First-principles data

Calculations on polar orthorhombic (Pca21) ZrO2 with Y on 6.25% of the cation sites and compensating vacancies on 1.56% of the O sites ((001) film at -1% biaxial strain, one quasi-random Zr30Y2O63 cell, single domain, axis 1 the long one and 3 along the polarization as counted from fluorite) with DFT-LDA (remark: not checked against measurements) yield an elastic constant C11 of 407 GPa, an elastic constant C22 of 387 GPa, an elastic constant C33 of 390 GPa, an elastic constant C23 of 142 GPa, an elastic constant C13 of 143 GPa and an elastic constant C12 of 187 GPa.
With hybrid DFT (HSE06), we obtain for wurtzite Ga₀.₇₅Sc₀.₂₅N containing 4.17 at.% lutetium relative to total cations (fully relaxed, single Ga₃₄Sc₁₂Lu₂N₄₈ SQS, single domain) (remark: not checked against measurements) an elastic constant C11 of 295 GPa, an elastic constant C12 of 138 GPa, an elastic constant C13 of 119 GPa, an elastic constant C33 of 252 GPa and an elastic constant C44 of 82 GPa.